First-principles data

1. MoCr$_2$ (space group Fd$\bar{3}$m): DFT (r2SCAN) mass density 8.611 g/cm3, avg. NN distance r$_{NN}$ 2.526 Å, a-axis lattice constant 6.757 Å, mean bond length at the Mo site for 16-fold coordination 2.832 Å
2. LaScAg2Cd2P4 (space group P3m1), 1 + 1 superlattice: hybrid DFT (HSE06) mass density 5.943 g/cm3, avg. NN distance r$_{NN}$ 2.654 Å, a-axis lattice constant 4.200 Å, unit-cell parameter c 13.69 Å, mean bond length at the La site for 6-fold coordination 2.970 Å, mean bond length at the Sc site for 6-fold coordination 2.798 Å
3. NbMoNi$_6$ (space group P$\bar{6}$m2), 1 + 1 superlattice: DFT (r2SCAN) mass density 9.511 g/cm3, avg. NN distance r$_{NN}$ 2.502 Å, a-axis lattice constant 5.057 Å, unit-cell parameter c 4.266 Å, mean bond length at the Mo site for 12-fold coordination 2.557 Å, mean bond length at the Nb site for 12-fold coordination 2.568 Å
4. AgAuO$_2$ (space group P2/m), 1 + 1 superlattice: r2SCAN+D3(BJ) mass density 9.786 g/cm3, avg. NN distance r$_{NN}$ 2.030 Å, b-axis lattice constant 3.047 Å, mean bond length at the Au site for 2-fold coordination 2.030 Å, mean bond length at the Ag site for 2-fold coordination 2.039 Å
5. hexagonal close-packed tantalum: DFT (r2SCAN) mass density 16.20 g/cm3, avg. NN distance r$_{NN}$ 2.891 Å, a-axis lattice constant 2.891 Å, unit-cell parameter c 5.123 Å, mean bond length at the Ta site for 12-fold coordination 2.974 Å; vs observed: Ta (cubic, Im-3m): density = 16.6 g/cm³
6. MnFeCo (space group Cmmm), 1 + 1 superlattice: DFT (PBEsol) mass density 8.677 g/cm3, avg. NN distance r$_{NN}$ 2.405 Å, a-axis lattice constant 2.756 Å, b-axis lattice constant 11.95 Å, unit-cell parameter c 3.943 Å, mean bond length at the Fe site for 8-fold coordination 2.415 Å
7. Zn2SeS (space group P-4m2), 4 + 4 superlattice: hybrid DFT (HSE06) mass density 4.665 g/cm3, avg. NN distance r$_{NN}$ 2.404 Å, a-axis lattice constant 3.937 Å, unit-cell parameter c 22.21 Å, mean bond length at the S site for 4-fold coordination 2.367 Å, mean bond length at the Se site for 4-fold coordination 2.452 Å
8. Ta$_4$W$_2$TiAl (space group P4/mmm), 2 + 2 superlattice: DFT (r2SCAN) mass density 14.24 g/cm3, avg. NN distance r$_{NN}$ 2.791 Å, a-axis lattice constant 3.290 Å, unit-cell parameter c 25.13 Å, mean bond length at the Al site for 14-fold coordination 2.973 Å, mean bond length at the Ti site for 14-fold coordination 3.044 Å